Computed values

BaBiAsB2O7 (space group R3) was studied in r²SCAN+D3(BJ)-ATM, where its Γ-point frequency of the computational cell's topmost phonon branch equals 1116 cm-1. Within r2SCAN meta-GGA, FeRu2Co3Ga6 (space group C2/m) is found to have a Γ-point frequency of the computational cell's topmost phonon branch of 300.4 cm-1 and an excess enthalpy over a mechanical mixture of P4/mmm FeCoGa2 and P4/mmm RuCoGa2 of 24.04 meV/atom. Na2LiBrI2 (space group Cmcm) was studied in r2SCAN meta-GGA, where its Γ-point frequency of the computational cell's topmost phonon branch equals 179.5 cm-1. Within PET-MAD-S 1.6+D3(BJ) (machine-learned potential), AuCuGa2Se4 (space group I-42m) is found to have a Γ-point frequency of the computational cell's topmost phonon branch of 252.4 cm-1.